Relaxed structures from a DFT study of interstitial H in amorphous In-Ti oxide (In:Ti = 5:1)

They can include metastable forms and reference structures, such as a clean host or a free molecule. Learned potentials proposed many of the starting structures, and made any amorphous part.

A periodic cell (HIn50O95Ti10, charge +1), relaxed in r2SCAN:
156
Lattice="12.6424 0 0 0 12.6424 0 0 0 12.6424" pbc="T T T"
O 9.96 8.77 0.142
In 0.301 0.328 0.255
O 6.346 2.9 0.284
O 5.957 12.563 0.302
In 11.764 9.794 0.414
O 11.291 5.928 0.548
Ti 0.456 6.54 0.522
O 8.448 1.281 0.616
O 0.903 10.96 0.617
O 4.859 7.356 0.704
O 8.27 10.886 0.812
In 3.913 0.211 0.918
O 0.733 4.603 0.903
Ti 6.535 6.585 0.928
In 6.022 10.453 0.958
In 8.263 3.562 1.141
O 8.509 5.717 1.064
In 11.697 3.29 1.177
In 9.866 12.45 1.244
O 0.031 8.136 1.365
O 3.9 10.68 1.505
O 2.072 6.516 1.694
O 1.9 0.517 1.765
O 11.614 1.145 1.757
O 3.262 3.811 1.787
In 3.326 8.336 1.815
O 6.993 8.516 1.837
In 7.039 0.618 2.124
In 9.052 9.301 2.055
In 5.266 3.293 2.206
O 10.804 10.684 2.208
O 10.098 3.608 2.449
O 5.979 5.42 2.367
Ti 1.928 4.795 2.457
In 10.177 5.833 2.45
In 1.931 11.074 2.522
O 4.953 1.087 2.586
O 7.326 2.667 2.876
O 6.343 11.21 3.012
O 10.229 7.859 3.056
O 8.961 0.232 3.161
O 0.527 3.429 3.233
O 12.266 5.809 3.285
O 1.861 9.045 3.329
In 0.695 1.306 3.495
In 0.075 7.849 3.487
O 4.393 8.136 3.669
In 9.889 2.045 3.802
In 6.269 9.137 3.834
O 0.561 11.852 3.93
O 8.84 5.647 4.003
O 2.228 5.059 4.196
O 8.426 9.686 4.151
In 11.461 10.83 4.216
O 3.199 11.326 4.223
O 5.023 3.405 4.3
In 4.963 12.361 4.262
In 5.73 5.815 4.468
O 11.612 1.466 4.714
In 8.901 7.644 4.741
O 2.387 1.51 4.823
Ti 0.216 4.716 4.752
O 6.794 0.477 4.942
O 6.837 7.495 4.94
In 8.255 11.654 4.854
O 11.917 8.997 5.003
In 6.816 2.583 5.059
In 3.295 9.288 5.055
In 3.195 3.384 5.295
O 8.867 2.612 5.53
O 0.606 6.626 5.531
O 11.323 4.243 5.587
O 5.301 10.129 5.555
O 10.18 11.633 5.606
O 6.95 4.642 5.835
In 9.139 4.764 5.799
O 4.155 5.362 5.914
In 2.312 12.35 5.904
O 1.332 4.007 6.334
O 9.78 6.804 6.423
O 4.503 12.514 6.423
In 11.226 0.501 6.505
In 2.323 6.123 6.644
O 2.276 10.311 6.614
In 11.772 7.683 6.665
O 0.474 12.48 6.818
O 7.651 10.973 6.921
O 3.283 7.995 7.083
Ti 5.813 10.986 7.118
O 6.524 2.349 7.319
O 3.959 3.136 7.429
In 5.571 4.561 7.421
In 11.492 3.694 7.654
O 10.371 1.783 7.804
O 5.724 6.608 7.759
O 10.534 9.03 7.756
O 9.368 4.33 7.9
In 8.449 2.369 7.971
O 11.757 5.798 7.989
In 4.854 1.25 8.089
Ti 2.04 9.39 8.179
In 8.544 9.529 8.198
In 2.082 3.373 8.348
O 0.578 8.218 8.309
O 5.851 9.464 8.261
Ti 4.774 7.923 8.363
O 0.22 2.293 8.528
O 2.732 0.956 8.566
O 2.005 5.508 8.631
In 9.77 6.383 8.664
O 5.47 11.959 8.749
In 0.694 12.596 8.83
O 8.127 7.632 8.943
O 11.321 11.804 9.111
O 1.403 10.694 9.274
O 3.433 9.207 9.422
O 6.31 4.522 9.501
H 7.083 3.902 9.633
In 0.297 6.397 9.616
In 11.438 9.484 9.552
O 9.412 10.218 10.028
O 8.191 2.719 10.107
O 11.569 4.025 10.136
O 4.939 7.254 10.12
O 11.007 7.3 10.213
In 4.878 10.605 10.197
O 5.266 1.818 10.268
In 6.923 6.525 10.296
O 1.819 3.013 10.395
O 8.46 -0.001 10.453
Ti 12.529 2.446 10.464
O 9.034 5.332 10.516
Ti 10.233 12.44 10.471
In 3.071 1.04 10.611
O 10.84 1.595 10.583
Ti 9.756 3.592 10.687
O 0.884 0.517 10.829
O 12.605 9.444 11.193
In 5.28 3.74 11.324
O 3.445 11.699 11.346
In 1.878 10.23 11.411
In 7.077 1.134 11.522
O 1.173 6.504 11.496
O 3.591 4.863 11.571
O 6.221 9.987 11.564
In 3.578 6.919 11.659
In 8.297 9.656 11.656
O 7.763 7.615 11.891
In 9.745 6.749 12.007
O 6.29 5.505 12.114
O 10.971 11.895 12.15
O 0.262 2.44 12.346
O 3.505 1.919 12.417
O 9.941 3.496 12.423
In 2.216 3.569 12.407
O 2.737 8.646 12.412

A periodic cell (HIn50O95Ti10, charge +1), relaxed in HSE06:
156
Lattice="12.6424 0 0 0 12.6424 0 0 0 12.6424" pbc="T T T"
O 9.95 8.768 0.134
In 0.278 0.342 0.263
O 6.328 2.919 0.281
O 5.932 12.581 0.316
In 11.758 9.772 0.434
Ti 0.434 6.498 0.542
O 8.409 1.273 0.628
O 11.266 5.888 0.553
O 0.88 10.979 0.619
O 4.846 7.342 0.751
O 8.245 10.872 0.801
In 3.898 0.248 0.947
O 0.722 4.564 0.939
Ti 6.527 6.577 0.948
In 5.988 10.48 0.951
In 11.638 3.291 1.077
In 8.243 3.561 1.139
O 8.481 5.707 1.069
In 9.837 12.442 1.226
O 0.002 8.097 1.37
O 3.858 10.749 1.501
O 11.556 1.177 1.69
O 2.04 6.495 1.705
O 1.871 0.553 1.773
O 3.267 3.802 1.787
In 3.285 8.317 1.825
O 6.977 8.507 1.824
In 9.02 9.292 2.041
In 7.025 0.618 2.147
In 5.264 3.294 2.22
O 10.764 10.666 2.187
O 10.102 3.609 2.419
O 5.978 5.419 2.378
Ti 1.939 4.769 2.477
In 10.162 5.825 2.453
In 1.92 11.107 2.53
O 4.946 1.093 2.609
O 7.31 2.672 2.863
O 10.156 7.842 3.038
O 6.317 11.202 2.977
O 8.962 0.23 3.145
O 0.612 3.449 3.325
O 12.246 5.81 3.324
O 1.84 9.076 3.319
In 0.752 1.319 3.535
In 0.111 7.827 3.491
In 9.912 2.032 3.748
O 4.358 8.258 3.653
In 6.262 9.134 3.818
O 0.481 11.87 3.834
O 8.839 5.62 4.011
O 2.27 5.114 4.183
O 8.399 9.685 4.15
In 11.448 10.797 4.177
O 5.053 3.409 4.317
O 3.146 11.41 4.274
In 4.973 12.325 4.264
In 5.789 5.745 4.49
O 11.636 1.508 4.668
In 8.88 7.623 4.728
Ti 0.249 4.738 4.772
O 6.815 0.464 4.881
O 2.399 1.536 4.901
O 6.819 7.473 4.896
In 8.278 11.648 4.854
O 11.894 8.971 4.968
In 3.287 9.378 5.045
In 6.843 2.561 5.059
In 3.22 3.411 5.307
O 8.896 2.614 5.474
O 0.628 6.643 5.546
O 5.319 10.187 5.524
O 11.379 4.251 5.619
O 10.209 11.663 5.561
In 9.185 4.748 5.789
O 6.981 4.61 5.873
O 4.184 5.345 5.925
In 2.418 12.433 6.065
O 1.403 4.061 6.336
In 11.274 0.534 6.43
O 9.792 6.806 6.399
O 4.577 12.533 6.443
In 2.357 6.147 6.637
In 11.775 7.689 6.661
O 2.325 10.348 6.658
O 0.496 12.499 6.828
O 7.666 10.947 6.922
O 3.291 8.006 7.089
Ti 5.842 10.969 7.124
O 6.561 2.311 7.315
In 5.586 4.543 7.436
O 3.976 3.128 7.487
O 10.397 1.776 7.748
In 11.502 3.708 7.676
O 5.683 6.582 7.783
O 10.537 9.007 7.777
In 8.485 2.37 7.948
O 9.394 4.326 7.88
O 11.758 5.815 8.011
In 4.894 1.243 8.133
Ti 2.061 9.388 8.187
O 5.85 9.436 8.206
In 8.544 9.493 8.194
O 0.597 8.23 8.296
In 2.096 3.449 8.36
Ti 4.772 7.916 8.366
O 2.764 0.847 8.546
O 0.257 2.337 8.508
O 2.007 5.557 8.632
In 9.78 6.384 8.658
O 5.511 11.931 8.752
In 0.669 12.528 8.841
O 8.116 7.591 8.905
O 11.319 11.753 9.167
O 1.424 10.664 9.299
O 3.46 9.203 9.403
O 6.323 4.51 9.518
H 7.096 3.893 9.641
In 0.306 6.451 9.612
In 11.392 9.479 9.59
O 9.355 10.18 10.022
O 8.222 2.726 10.057
O 11.552 3.988 10.122
O 4.954 7.269 10.129
O 10.998 7.308 10.216
In 4.857 10.616 10.199
O 5.28 1.816 10.291
In 6.926 6.524 10.296
Ti 12.538 2.421 10.424
O 1.84 2.994 10.377
O 8.474 0.007 10.506
O 9.051 5.332 10.511
Ti 10.235 12.452 10.491
In 3.038 1.019 10.592
O 10.854 1.581 10.553
Ti 9.749 3.598 10.663
O 0.852 0.528 10.807
O 12.588 9.456 11.209
In 5.277 3.75 11.326
O 3.414 11.682 11.317
In 1.864 10.216 11.446
In 7.06 1.12 11.545
O 1.104 6.48 11.524
O 3.581 4.86 11.579
O 6.192 10.001 11.57
In 3.64 6.912 11.689
In 8.268 9.649 11.665
O 7.771 7.61 11.873
In 9.745 6.753 12.007
O 6.26 5.534 12.122
O 10.951 11.904 12.15
O 0.256 2.45 12.299
O 3.454 1.89 12.397
O 9.888 3.471 12.395
In 2.202 3.562 12.398
O 2.743 8.623 12.415

A periodic cell (HIn50O95Ti10, charge -1), relaxed in r2SCAN:
156
Lattice="12.6424 0 0 0 12.6424 0 0 0 12.6424" pbc="T T T"
O 9.966 8.821 0.142
O 6.338 2.97 0.23
In 0.381 0.347 0.274
In 11.798 9.814 0.442
O 11.309 6.016 0.509
Ti 0.475 6.563 0.479
O 0.966 10.964 0.614
O 6.027 12.524 0.563
O 8.505 1.323 0.739
O 4.894 7.436 0.698
O 0.743 4.626 0.846
In 3.941 0.216 0.906
Ti 6.557 6.618 0.883
O 8.308 10.911 0.889
O 8.538 5.775 1.045
In 8.268 3.621 1.116
In 6.052 10.443 1.08
In 11.751 3.273 1.19
In 9.904 12.442 1.305
O 0.086 8.162 1.358
O 2.113 6.525 1.638
O 3.903 10.679 1.566
O 1.937 0.524 1.796
O 11.649 1.161 1.792
O 3.233 3.793 1.782
In 3.332 8.363 1.813
O 7.02 8.547 1.871
In 5.279 3.373 2.117
In 9.079 9.303 2.075
In 7.047 0.697 2.29
O 5.989 5.479 2.335
O 10.828 10.671 2.251
O 10.139 3.65 2.439
Ti 1.909 4.825 2.422
In 10.22 5.846 2.421
O 4.896 1.171 2.6
In 1.942 11.087 2.559
O 7.339 2.77 2.855
O 10.286 7.863 3.057
O 9.004 0.238 3.2
O 0.55 3.429 3.22
O 12.324 5.819 3.235
O 6.302 11.149 3.186
O 1.859 9.05 3.349
In 0.704 1.3 3.518
In 0.06 7.868 3.477
O 4.373 8.151 3.689
In 9.909 2.089 3.774
In 6.249 9.115 3.909
O 0.5 11.863 3.861
O 8.855 5.657 3.963
O 2.247 5.113 4.148
O 5.048 3.521 4.221
O 8.454 9.674 4.178
In 4.868 12.444 4.226
In 11.44 10.854 4.283
O 3.142 11.356 4.319
In 5.718 5.81 4.457
O 6.785 0.585 4.704
O 11.618 1.523 4.726
In 8.925 7.638 4.724
O 2.412 1.494 4.832
Ti 0.234 4.72 4.759
In 8.192 11.659 4.843
O 6.864 7.466 4.942
O 11.943 9.017 5.017
In 6.815 2.656 5.066
In 3.246 9.306 5.093
In 3.194 3.423 5.179
O 8.879 2.656 5.471
O 0.604 6.636 5.519
O 11.321 4.267 5.56
O 10.115 11.675 5.617
O 5.228 9.99 5.714
In 9.134 4.775 5.772
O 6.939 4.669 5.875
O 4.147 5.41 5.893
In 2.323 12.446 6.096
O 1.318 4.018 6.262
O 9.819 6.784 6.376
O 4.605 12.513 6.369
In 11.114 0.587 6.492
In 2.331 6.145 6.629
In 11.779 7.691 6.664
O 2.254 10.377 6.672
O 0.324 12.419 6.754
O 7.6 10.993 6.877
O 3.224 8.039 7.097
Ti 5.779 10.99 7.141
O 3.932 3.111 7.165
O 6.547 2.287 7.273
In 5.523 4.622 7.468
In 11.495 3.689 7.629
O 5.651 6.726 7.631
O 10.497 9.007 7.718
O 10.283 1.831 7.838
O 9.39 4.368 7.876
In 4.804 1.296 7.984
O 11.781 5.787 7.963
In 8.355 2.537 8.143
In 8.444 9.418 8.147
Ti 2.02 9.407 8.2
O 2.591 0.812 8.303
In 2.191 3.325 8.325
O 0.568 8.207 8.32
Ti 4.782 7.992 8.372
O 5.953 9.51 8.399
O 0.232 2.32 8.493
O 2.031 5.459 8.587
In 9.794 6.36 8.652
O 5.341 11.993 8.734
O 8.077 7.476 8.78
In 0.59 12.564 8.773
O 11.292 11.729 9.201
O 1.365 10.704 9.292
O 6.292 4.591 9.399
O 3.434 9.274 9.422
In 0.319 6.347 9.593
In 11.367 9.43 9.559
O 4.382 2.408 9.729
O 9.317 9.961 9.951
O 11.611 4.069 10.136
O 4.947 7.284 10.091
O 8.371 2.592 10.235
In 6.938 6.446 10.232
O 11.026 7.28 10.19
In 4.909 10.635 10.233
Ti 12.593 2.511 10.448
O 1.761 3.099 10.376
In 2.994 1.013 10.486
H 6.006 1.054 10.549
O 9.074 5.329 10.536
O 10.9 1.64 10.644
Ti 10.4 12.506 10.607
Ti 9.807 3.609 10.738
O 0.875 0.543 10.76
O 8.671 12.343 10.845
In 5.377 3.728 11.096
O 12.575 9.456 11.196
O 3.434 11.722 11.334
In 1.875 10.214 11.39
O 1.197 6.525 11.455
O 3.683 4.86 11.631
In 7.257 1 11.713
In 3.633 6.906 11.672
In 8.283 9.752 11.675
O 6.213 10.082 11.656
O 7.763 7.661 11.808
In 9.736 6.814 11.977
O 6.302 5.54 12.108
O 3.489 1.828 12.341
O 11.122 11.924 12.262
O 0.328 2.422 12.36
In 2.303 3.549 12.394
O 2.757 8.646 12.391
O 10 3.521 12.48

A periodic cell (HIn50O95Ti10, charge -1), relaxed in HSE06:
156
Lattice="12.6424 0 0 0 12.6424 0 0 0 12.6424" pbc="T T T"
O 9.964 8.816 0.133
In 0.372 0.36 0.283
O 6.311 3 0.252
In 11.795 9.803 0.448
O 11.28 5.979 0.526
Ti 0.451 6.526 0.5
O 0.954 10.975 0.611
O 6.009 12.538 0.565
O 8.481 1.304 0.741
O 4.884 7.43 0.746
O 0.729 4.596 0.881
Ti 6.55 6.603 0.911
O 8.299 10.901 0.861
In 3.934 0.243 0.95
In 11.702 3.269 1.123
In 8.246 3.609 1.119
O 8.502 5.758 1.058
In 6.027 10.458 1.055
In 9.893 12.436 1.296
O 0.051 8.133 1.356
O 3.876 10.729 1.54
O 2.073 6.509 1.661
O 1.911 0.541 1.812
O 11.625 1.185 1.762
O 3.235 3.793 1.783
In 3.295 8.348 1.817
O 7.007 8.557 1.849
In 5.274 3.368 2.145
In 9.057 9.301 2.057
O 10.804 10.659 2.235
In 7.039 0.683 2.295
O 10.136 3.644 2.421
Ti 1.912 4.798 2.441
O 5.979 5.474 2.359
In 10.198 5.836 2.428
O 4.902 1.158 2.635
In 1.933 11.107 2.557
O 7.324 2.752 2.853
O 10.217 7.849 3.036
O 6.292 11.151 3.138
O 9.002 0.238 3.188
O 0.592 3.45 3.283
O 12.293 5.823 3.277
O 1.839 9.075 3.333
In 0.724 1.314 3.538
In 0.084 7.852 3.472
In 9.917 2.08 3.745
O 4.346 8.255 3.669
O 0.462 11.873 3.814
In 6.247 9.121 3.881
O 8.853 5.638 3.978
O 2.269 5.132 4.142
O 8.431 9.674 4.17
In 11.444 10.826 4.249
In 4.898 12.401 4.245
O 5.062 3.495 4.251
O 3.122 11.404 4.325
In 5.762 5.76 4.482
O 6.809 0.55 4.721
O 11.621 1.534 4.694
In 8.907 7.626 4.71
Ti 0.254 4.738 4.775
In 8.225 11.649 4.847
O 2.391 1.524 4.884
O 6.848 7.46 4.895
O 11.916 8.988 4.982
In 6.83 2.627 5.074
In 3.254 9.371 5.081
In 3.207 3.435 5.213
O 8.889 2.663 5.434
O 0.622 6.645 5.533
O 11.362 4.271 5.586
O 10.152 11.682 5.583
O 5.256 10.065 5.668
In 9.163 4.767 5.77
O 6.955 4.643 5.9
O 4.167 5.4 5.897
In 2.369 12.483 6.151
O 1.364 4.065 6.273
In 11.16 0.589 6.448
O 9.819 6.797 6.361
O 4.624 12.533 6.382
In 2.357 6.166 6.624
In 11.778 7.691 6.659
O 2.271 10.389 6.677
O 0.354 12.443 6.772
O 7.626 10.964 6.882
O 3.244 8.053 7.086
Ti 5.813 10.991 7.138
O 3.933 3.125 7.223
O 6.57 2.268 7.277
In 5.539 4.619 7.484
In 11.499 3.703 7.643
O 5.628 6.715 7.649
O 10.514 9.002 7.733
O 10.316 1.828 7.781
O 9.402 4.363 7.86
In 4.819 1.297 8.011
O 11.772 5.802 7.983
In 8.397 2.51 8.099
In 8.464 9.395 8.139
Ti 2.035 9.404 8.189
O 2.614 0.76 8.319
In 2.179 3.394 8.335
O 0.593 8.21 8.298
O 5.933 9.499 8.342
Ti 4.78 7.989 8.371
O 0.259 2.363 8.482
O 2.03 5.509 8.589
In 9.796 6.354 8.658
O 5.401 11.989 8.725
O 8.079 7.461 8.768
In 0.605 12.516 8.784
O 11.304 11.709 9.238
O 1.377 10.669 9.298
O 6.254 4.612 9.43
O 3.45 9.27 9.392
In 0.323 6.399 9.585
In 11.336 9.432 9.586
O 4.423 2.35 9.782
O 9.282 9.939 9.949
O 11.597 4.04 10.13
O 4.966 7.313 10.1
O 8.409 2.604 10.17
In 6.939 6.449 10.237
O 11.016 7.29 10.19
In 4.897 10.644 10.209
Ti 12.601 2.499 10.421
O 1.771 3.097 10.371
In 2.979 1.005 10.488
O 9.086 5.329 10.535
H 6.047 1.109 10.553
O 10.916 1.642 10.625
Ti 10.426 12.52 10.619
O 0.855 0.558 10.742
Ti 9.803 3.606 10.721
O 8.711 12.365 10.833
In 5.367 3.729 11.114
O 12.565 9.475 11.201
O 3.412 11.698 11.28
In 1.872 10.199 11.409
O 1.112 6.503 11.485
O 3.665 4.86 11.634
O 6.205 10.103 11.635
In 7.266 0.955 11.721
In 3.705 6.901 11.7
In 8.267 9.723 11.675
O 7.773 7.645 11.802
In 9.739 6.807 11.98
O 6.266 5.577 12.127
O 0.318 2.427 12.331
O 11.124 11.941 12.273
O 3.42 1.795 12.357
In 2.288 3.547 12.393
O 2.757 8.615 12.385
O 9.948 3.495 12.463

A periodic cell (HIn50O95Ti10, charge +1), relaxed in r2SCAN:
156
Lattice="12.6424 0 0 0 12.6424 0 0 0 12.6424" pbc="T T T"
O 6.386 2.972 0.215
O 9.971 8.778 0.158
In 0.347 0.31 0.276
O 5.954 12.568 0.333
O 11.31 5.983 0.521
Ti 0.468 6.542 0.506
In 11.782 9.79 0.475
O 0.936 10.944 0.607
O 8.461 1.278 0.652
O 4.873 7.384 0.706
O 8.301 10.905 0.814
O 0.76 4.606 0.882
Ti 6.535 6.602 0.925
In 6.048 10.451 0.937
In 3.91 0.185 1.006
O 8.541 5.719 1.019
In 8.308 3.542 1.171
In 11.798 3.241 1.286
In 9.898 12.453 1.254
O 0.076 8.131 1.393
O 3.917 10.661 1.498
O 2.125 6.496 1.658
O 1.894 0.477 1.841
O 11.643 1.104 1.809
O 3.274 3.795 1.786
In 3.334 8.339 1.83
O 7.019 8.527 1.81
In 9.072 9.32 2.066
In 7.059 0.61 2.174
In 5.291 3.306 2.155
O 5.989 5.439 2.332
O 10.83 10.695 2.26
Ti 1.942 4.804 2.439
In 10.207 5.829 2.429
O 10.136 3.6 2.503
In 1.921 11.043 2.541
O 4.966 1.098 2.619
O 7.296 2.682 2.851
O 6.34 11.205 3.012
O 10.26 7.861 3.051
O 8.99 0.226 3.188
O 0.514 3.387 3.22
O 12.31 5.795 3.244
O 1.865 9.027 3.353
In 0.047 7.857 3.495
In 0.68 1.273 3.581
O 4.398 8.13 3.68
In 6.264 9.147 3.829
In 9.962 2.023 3.862
O 8.837 5.678 3.959
O 0.595 11.818 3.993
O 2.239 5.04 4.18
O 8.428 9.7 4.151
O 3.214 11.307 4.226
O 5.042 3.473 4.264
In 11.46 10.876 4.302
In 4.962 12.363 4.28
In 5.709 5.816 4.459
Ti 0.22 4.699 4.739
In 8.899 7.658 4.718
O 2.428 1.509 4.828
O 6.795 0.493 4.926
O 11.604 1.359 4.853
O 6.837 7.493 4.904
In 8.257 11.667 4.877
O 11.923 9.007 5.024
In 6.813 2.614 5.069
In 3.287 9.282 5.071
In 3.231 3.393 5.285
O 8.851 2.67 5.463
O 11.312 4.247 5.544
O 0.592 6.595 5.513
O 5.3 10.122 5.575
In 9.112 4.776 5.746
O 10.146 11.598 5.708
O 6.924 4.687 5.852
O 4.15 5.387 5.946
In 2.281 12.339 5.882
O 1.324 3.979 6.294
O 9.794 6.848 6.4
O 4.501 12.507 6.433
O 2.222 10.325 6.619
In 11.121 0.45 6.745
In 2.288 6.087 6.652
In 11.787 7.648 6.653
O 0.465 12.543 6.81
O 7.643 10.957 6.956
O 3.167 8.006 7.052
Ti 5.792 11.013 7.133
O 6.521 2.372 7.309
O 3.975 3.149 7.41
In 5.582 4.661 7.486
In 11.446 3.675 7.612
O 10.232 1.943 7.824
O 9.293 4.444 7.84
O 5.67 6.772 7.755
O 10.669 9.062 7.785
O 11.728 5.735 7.986
In 4.871 1.279 8.074
In 8.322 2.599 8.186
Ti 1.897 9.391 8.157
In 8.727 9.638 8.17
In 2.086 3.301 8.303
Ti 4.613 7.997 8.339
O 0.583 8.057 8.318
O 5.673 9.533 8.298
O 0.202 2.297 8.534
O 2.741 0.947 8.573
O 1.997 5.419 8.621
In 9.728 6.397 8.614
O 5.511 12.015 8.761
In 0.705 12.595 8.812
O 8.161 7.761 8.887
O 11.174 12.14 8.882
O 0.958 10.567 9.227
O 6.415 4.747 9.435
O 3.242 9.363 9.407
In 0.274 6.21 9.637
In 11.576 9.301 9.61
O 4.751 7.412 10.121
O 9.614 10.284 10.053
O 11.671 3.995 10.249
In 6.743 6.772 10.158
O 10.973 7.201 10.21
In 4.892 10.607 10.169
O 5.285 1.849 10.257
O 8.285 2.658 10.316
H 8.224 4.823 10.333
O 1.882 2.998 10.394
Ti 10.229 12.364 10.445
Ti 0.033 2.422 10.497
O 9.125 5.178 10.483
O 8.481 12.61 10.534
In 3.144 1.012 10.612
O 10.898 1.587 10.682
O 0.893 0.502 10.805
Ti 9.968 3.269 10.833
In 5.503 3.86 11.129
O 12.641 9.264 11.306
O 3.405 11.631 11.263
In 1.88 10.151 11.39
O 1.203 6.441 11.477
O 6.282 10.031 11.523
In 7.066 1.148 11.578
O 3.704 4.806 11.579
In 8.372 9.719 11.635
In 3.535 6.846 11.726
O 7.827 7.677 11.724
O 6.334 5.642 12.042
In 9.72 6.747 12.002
O 11.023 11.869 12.147
O 0.351 2.4 12.403
In 2.313 3.543 12.423
O 2.718 8.599 12.443
O 3.445 1.796 12.458
O 10.064 3.461 12.552

A periodic cell (HIn50O95Ti10, charge +1), relaxed in HSE06:
156
Lattice="12.6424 0 0 0 12.6424 0 0 0 12.6424" pbc="T T T"
O 6.385 2.995 0.222
O 9.966 8.783 0.151
In 0.332 0.316 0.284
O 5.939 12.6 0.341
O 11.293 5.978 0.531
Ti 0.451 6.515 0.513
In 11.775 9.782 0.475
O 0.918 10.956 0.612
O 8.442 1.27 0.655
O 4.841 7.348 0.759
O 8.284 10.891 0.8
O 0.76 4.591 0.884
In 6.025 10.487 0.915
O 8.519 5.713 1.024
Ti 6.51 6.589 0.965
In 3.907 0.229 1.057
In 8.306 3.536 1.176
In 9.88 12.444 1.239
In 11.795 3.224 1.284
O 0.059 8.113 1.379
O 3.892 10.726 1.477
O 2.082 6.484 1.689
O 11.612 1.102 1.785
O 3.284 3.796 1.78
In 3.295 8.322 1.84
O 7.002 8.514 1.788
O 1.873 0.497 1.852
In 9.048 9.308 2.049
In 7.055 0.614 2.175
In 5.297 3.308 2.183
O 10.801 10.678 2.242
Ti 1.941 4.774 2.438
O 5.982 5.431 2.363
In 10.186 5.821 2.431
O 10.139 3.593 2.496
In 1.915 11.068 2.541
O 4.976 1.101 2.654
O 7.287 2.678 2.846
O 10.202 7.846 3.036
O 6.332 11.201 2.975
O 8.981 0.221 3.175
O 0.521 3.391 3.22
O 12.282 5.795 3.28
O 1.847 9.051 3.339
In 0.066 7.84 3.476
In 0.695 1.276 3.608
O 4.371 8.236 3.664
In 9.971 2.002 3.835
In 6.261 9.145 3.805
O 0.551 11.82 3.946
O 8.84 5.656 3.978
O 8.405 9.69 4.143
O 2.24 5.023 4.163
O 3.19 11.36 4.24
O 5.066 3.455 4.294
In 11.46 10.838 4.265
In 4.99 12.319 4.289
In 5.756 5.758 4.493
In 8.883 7.638 4.71
O 11.61 1.378 4.838
Ti 0.235 4.712 4.75
O 6.815 0.461 4.932
O 2.415 1.532 4.867
O 6.822 7.477 4.861
In 8.278 11.649 4.873
O 11.915 8.973 4.99
In 6.83 2.581 5.089
In 3.283 9.343 5.06
In 3.248 3.4 5.304
O 8.863 2.674 5.417
O 0.606 6.581 5.528
O 5.323 10.182 5.541
O 11.355 4.248 5.571
In 9.14 4.755 5.748
O 10.173 11.607 5.665
O 6.942 4.659 5.894
O 4.161 5.376 5.942
In 2.342 12.383 5.947
O 1.371 4.001 6.302
O 9.805 6.846 6.385
O 4.526 12.525 6.446
In 11.787 7.641 6.641
O 2.251 10.343 6.626
In 11.151 0.447 6.71
In 2.307 6.087 6.658
O 0.497 12.578 6.819
O 7.653 10.92 6.965
O 3.16 8.008 7.051
Ti 5.813 11.014 7.13
O 6.558 2.336 7.325
O 3.997 3.155 7.448
In 5.59 4.657 7.507
In 11.456 3.673 7.627
O 10.247 1.936 7.77
O 9.311 4.432 7.835
O 5.618 6.759 7.771
O 10.677 9.057 7.78
O 11.727 5.731 8.009
In 4.894 1.281 8.106
Ti 1.897 9.394 8.148
In 8.354 2.585 8.192
In 8.739 9.608 8.171
In 2.1 3.324 8.32
Ti 4.589 7.995 8.343
O 0.583 8.066 8.302
O 5.632 9.53 8.254
O 0.218 2.329 8.543
O 2.76 0.945 8.583
O 1.998 5.436 8.625
In 9.738 6.385 8.615
O 8.155 7.726 8.834
O 5.538 12.004 8.751
In 0.694 12.587 8.821
O 11.176 12.145 8.89
O 0.964 10.565 9.192
O 3.233 9.338 9.388
O 6.405 4.764 9.459
In 0.287 6.246 9.628
In 11.569 9.303 9.603
O 9.598 10.279 10.041
O 4.766 7.438 10.133
In 4.885 10.596 10.143
In 6.745 6.78 10.152
O 10.975 7.215 10.202
O 5.295 1.856 10.283
O 8.308 2.662 10.303
O 11.666 3.969 10.271
H 8.249 4.826 10.344
O 1.878 2.997 10.4
Ti 10.23 12.371 10.445
Ti 0.035 2.416 10.496
O 9.15 5.168 10.489
In 3.13 0.994 10.615
O 8.498 12.626 10.552
O 10.901 1.587 10.673
O 0.88 0.512 10.8
Ti 9.977 3.259 10.849
In 5.507 3.88 11.148
O 3.382 11.602 11.189
O 12.631 9.326 11.293
In 1.881 10.146 11.419
O 1.163 6.457 11.495
O 6.272 10.057 11.514
In 7.065 1.155 11.583
O 3.699 4.811 11.584
In 8.366 9.726 11.63
In 3.573 6.849 11.739
O 7.864 7.689 11.658
In 9.723 6.755 12.002
O 6.313 5.683 12.066
O 11.003 11.879 12.14
O 0.345 2.395 12.397
In 2.313 3.535 12.416
O 2.735 8.593 12.448
O 3.408 1.771 12.455
O 10.053 3.442 12.558
